Calculated properties

According to HSE06, S(O)–Ti(Hf) in monoclinic HfO2 (remark: S_O–Ti_Hf(+6) may not be converged; the host may rearrange around S_O–Ti_Hf(+6); S_O(+8) may not be converged) has a binding energy (positive if they attract) (Fermi level at the host's own trapped hole's level) of 0.32 eV.